Calculated properties

When InAlSe2 (C2/c) is calculated with r2SCAN+rVV10, the single-crystal elastic constant C46 is -5.8 GPa.
We ran r2SCAN meta-GGA on orthorhombic Hf₂TiPd₃ (Cmmm) (remark: metallic, and in good metals electrons carry most of the heat) and found that its B/G ratio is 5.09, its speed of sound (longitudinal) is 4.04 km s⁻¹, its transverse sound velocity is 1.60 km s⁻¹, its average elastic wave velocity v_m is 1.81 km s⁻¹, its Debye temperature is 207 K and its minimum lattice thermal conductivity κ_min is 0.60 W m⁻¹ K⁻¹.
We ran r2SCAN+U on trigonal SrMnCr₂O₈ (P-3m1) and found that its N_v at room temperature is 9.4e+20 cm^-3, its spacing between the uppermost valence band and the next one of like spin is 0.00 eV and its energy distance to the opposite-spin VBM is 1.08 eV.
When orthorhombic Mg₂ZnSnF₈ (Cmmm) is calculated with r2SCAN meta-GGA, the B/G ratio is 3.19, the speed of sound (longitudinal) is 5.61 km s⁻¹, the transverse sound velocity is 2.64 km s⁻¹, the average elastic wave velocity v_m is 2.97 km s⁻¹, the Debye temperature is 377 K and the minimum lattice thermal conductivity κ_min is 1.1 W m⁻¹ K⁻¹.
When orthorhombic PuO₂Cl₂ (Pnma) is calculated with r2SCAN+U, the volume per atom is 21.7 Å3/atom.
When rhombohedral K₂HgNpCl₆ (R3) is calculated with r2SCAN+rVV10 shifted to the HSE06 gap, the ordinary-ray index of refraction at a wavelength of 589 nm is 1.76 and the refractive index n_c at 589 nm is 1.78.
When TmFe4Ge2 (P42/mnm) is calculated with r2SCAN meta-GGA, the first-neighbor distance r(Fe–Ge) is 2.42 Å and the first-neighbor distance r(Tm–Ge) is 2.93 Å.
When monoclinic TiPtCu₂ (P2₁/m) is calculated with r2SCAN meta-GGA, the volume per atom is 13.6 Å3/atom.
When orthorhombic Bi₂GaTaO₇ (Imma) is calculated with r2SCAN meta-GGA, the number of electrons in occupied 4p states per Ga atom is 0.7, the band center ε_4p − E_VBM of occupied Ga states is -3.71 eV, the number of electrons in occupied 5d states per Ta atom is 2.3, the band center ε_5d − E_VBM of occupied Ta states is -4.38 eV, the number of electrons in occupied 2p states per O atom is 5.0 and the band center ε_2p − E_VBM of occupied O states is -2.84 eV.
We ran r2SCAN+rVV10 on monoclinic BaSe₂ (Cm) and found that its energy separation ΔE to the next valence band is 0.21 eV.
When rhombohedral RaSiH₆ (R-3m) is calculated with r2SCAN meta-GGA, the volume per atom is 12.0 Å3/atom.
When C12H14AgF6N6Sb (C2/c) is calculated with r2SCAN+rVV10, the average QTAIM atomic volume of Ag is 24.4 Å^3, the average QTAIM atomic volume of Sb is 8.2 Å^3, the average QTAIM atomic volume of C is 8.3 Å^3, the average QTAIM atomic volume of N is 12.5 Å^3, the average QTAIM atomic volume of H is 5.8 Å^3 and the average QTAIM atomic volume of F is 16.3 Å^3.
When Rh4Zn2SnSi (P4/mmm) is calculated with r2SCAN meta-GGA, the volume per atom is 13.9 Å3/atom.
When rhombohedral SrCaAu₄Zn₂ (R-3m) is calculated with r2SCAN meta-GGA, the CIE 1976 lightness is 85, the a* value is 2, the CIE b* is 5 and the CIE 1976 a,b chroma is 5.
When tetragonal Pt₁₂In₃Al (P4/mmm) is calculated with r2SCAN meta-GGA, the E_form is -0.50 eV atom⁻¹.
When tetragonal V₅Cr₄Ru (P4/mmm) is calculated with r2SCAN meta-GGA, the CIE 1976 lightness is 81, the a* value is 0.00, the CIE b* is -2 and the CIE 1976 a,b chroma is 2.
When C14H13CuN2O6P (P-1) is calculated with r2SCAN+rVV10, the mean net atomic charge of N from Bader analysis is -1.32 e, the mean net atomic charge of H from Bader analysis is 0.23 e, the mean net atomic charge of Cu from Bader analysis is 1.23 e, the mean net atomic charge of C from Bader analysis is 0.22 e, the mean net atomic charge of P from Bader analysis is 3.66 e and the mean net atomic charge of O from Bader analysis is -1.38 e.
When orthorhombic Co₂(TeO₃)F₂ (Pnma) is calculated with r2SCAN+U, the single-crystal elastic constant C44 is 43.8 GPa, the single-crystal elastic constant C55 is 40.0 GPa and the single-crystal elastic constant C66 is 48.1 GPa.
We ran r2SCAN meta-GGA on monoclinic ZrTaNb₄ (C2/m) and found that its average QTAIM atomic volume of Zr is 16.5 Å^3, its average QTAIM atomic volume of Ta is 20.3 Å^3 and its average QTAIM atomic volume of Nb is 18.9 Å^3.
We ran r2SCAN meta-GGA on Ca3Ir(CN)3 (P63/m) and found that its first-neighbor distance r(C–N) is 1.23 Å, its first-neighbor distance r(Ir–C) is 1.88 Å and its first-neighbor distance r(Ca–N) is 2.36 Å.
When YZr11 (P6/mmm) is calculated with r2SCAN meta-GGA, the average QTAIM atomic volume of Y is 18.9 Å^3 and the average QTAIM atomic volume of Zr is 24.5 Å^3.
We ran r2SCAN meta-GGA on orthorhombic Sr₄Pd₃P (Pmm2) and found that its C_abs/V of a small sphere in water (400–700 nm) is 19 μm²/μm³ and its C_abs/V of a small sphere in water (700–1350 nm) is 9.3 μm²/μm³.
We ran r2SCAN meta-GGA on α-MgH₂ (P4₂/mnm) and found that its single-crystal elastic constant C11 is 76.7 GPa, its single-crystal elastic constant C12 is 37.9 GPa, its single-crystal elastic constant C13 is 29.0 GPa, its single-crystal elastic constant C33 is 141 GPa, its single-crystal elastic constant C44 is 40.4 GPa and its single-crystal elastic constant C66 is 55.1 GPa.
We ran r2SCAN meta-GGA on ScZr2FeCu2Al3 (Amm2) and found that its DOS at E_F is 0.56 per eV per atom.